tantalum mononitride (P$\bar{6}$m2), free-standing [10$\bar{1}$0] nanowire (d = 0.73 nm), 20 atoms per repeat, as Ta10N10
functional: r²SCAN
remark: magnetic here, unlike the bulk, perhaps spuriously
maximum magnetic moment per atomic site: 0.45 μB
minimum local magnetic moment (negative if antiparallel to the largest): -0.12 μB
net total of the atom-resolved magnetic moments (20-atom cell): 0.99 μB

niobium metal (Im$\bar{3}$m), free-standing [110] nanowire (d = 1.09 nm), 24 atoms per repeat
functional: r²SCAN
remark: magnetic here, unlike the bulk, perhaps spuriously; functionals differ widely on its moments
maximum magnetic moment per atomic site: 0.56 μB
minimum local magnetic moment (negative if antiparallel to the largest): -0.56 μB
net total of the atom-resolved magnetic moments (24-atom cell): 0.00 μB

Os (P63/mmc), free-standing 1.5 nm diameter [0001] nanowire, 54 atoms per repeat
functional: r²SCAN
remark: magnetic here, unlike the bulk, perhaps spuriously; functionals differ widely on its moments
maximum magnetic moment per atomic site: 0.88 μB
minimum local magnetic moment (negative if antiparallel to the largest): -0.63 μB
net total of the atom-resolved magnetic moments (54-atom cell): 7.80 μB

Co (P63/mmc), cleavage through a sheet of Te on Co sites in the (0001) plane, 4.78 Te per nm² or 1 per 4 primitive cells of the plane, neutral cell, cut between atomic planes 1.98 Å apart
functional: PBEsol
largest magnetic moment on any atom after rigid separation by 2.2 Å: 1.78 μB
largest magnetic moment on any atom after complete rigid separation: 1.78 μB

WC (P-6m2), free-standing 1.06 nm diameter [0001] nanowire, 24 atoms per repeat, as W12C12
functional: PBEsol on rescaled r2SCAN geometries
remark: functionals differ widely on its moments
maximum magnetic moment per atomic site: 0.00 μB

tungsten disilicide (I4/mmm), free-standing [100] nanowire (d = 1.65 nm), 51 atoms per repeat, as W17Si34
functional: RPBE on rescaled r2SCAN geometries
remark: functionals differ widely on its moments
maximum magnetic moment per atomic site: 0.09 μB
minimum local magnetic moment (negative if antiparallel to the largest): 0.00 μB
net total of the atom-resolved magnetic moments (51-atom cell): 0.20 μB

IrAl (Pm$\bar{3}$m), free-standing (110) slab, 0.21 nm thick,, 1 atomic layer
functional: PBEsol on rescaled r2SCAN geometries
maximum magnetic moment per atomic site: 0.34 μB
minimum local magnetic moment (negative if antiparallel to the largest): 0.00 μB
net total of the atom-resolved magnetic moments (2-atom cell): 0.34 μB

iridium (Fm$\bar{3}$m), free-standing (111) slab, 0.22 nm thick,, 1 atomic layer
functional: PBEsol on rescaled r2SCAN geometries
remark: the relaxation wasn't fully converged
maximum magnetic moment per atomic site: 0.90 μB
net total of the atom-resolved magnetic moments (1-atom cell): 0.90 μB

tantalum metal (Im$\bar{3}$m), free-standing (111) slab, 0.48 nm thick,, 5 atomic layers
functional: RPBE on rescaled r2SCAN geometries
remark: functionals differ widely on its moments
maximum magnetic moment per atomic site: 0.00 μB

tantalum arsenide (I4$_1$md), free-standing (100) slab, 1.21 nm thick,, 7 atomic layers
functional: PBEsol on rescaled r2SCAN geometries
remark: functionals differ widely on its moments
maximum magnetic moment per atomic site: 0.00 μB

platinum (Fm$\bar{3}$m), free-standing [111] nanowire (d = 0.73 nm), 19 atoms per repeat
functional: RPBE on rescaled PBEsol geometries
maximum magnetic moment per atomic site: 0.58 μB
minimum local magnetic moment (negative if antiparallel to the largest): 0.13 μB
net total of the atom-resolved magnetic moments (19-atom cell): 3.70 μB

cobalt monosilicide (P2$_1$3), free-standing (100) slab, 0.66 nm thick,, 12 atomic layers, both faces Co/Si-terminated and cut 0.87 Å above the next Co/Si layer, with 5.2 O atoms/nm² adsorbed in an ordered layer on the top face
functional: PBEsol on rescaled r2SCAN geometries
maximum magnetic moment per atomic site: 0.56 μB
minimum local magnetic moment (negative if antiparallel to the largest): -0.01 μB
net total of the atom-resolved magnetic moments (13-atom cell): 1.56 μB